Calculated properties

A neutral Te atom on Si's site in H-covered Si(001)-2×1, strained by −3.0% in its plane (2.22 nm² cell) was studied in HSE06-D3(BJ)//r²SCAN+rVV10 (remark: r2SCAN+rVV10 missed its lab check; its electronic state is in doubt), where its segregation energy from the ninth to the top atomic layer, negative if favourable equals -0.94 eV, its second-layer (first subsurface layer) segregation energy, referenced to the ninth layer, negative if favourable equals -0.26 eV, its ΔE_seg (L9 → L3, trough site between dimer rows), <0 favourable equals 0.16 eV, its segregation energy from layer 9 to layer 4 (between dimer rows), negative if favorable equals 0.00 eV, its segregation energy from the ninth to the fourth atomic layer (under a dimer row), negative if favourable equals 0.21 eV and its E_seg, 9th → 6th layer (negative if favorable) equals 0.02 eV.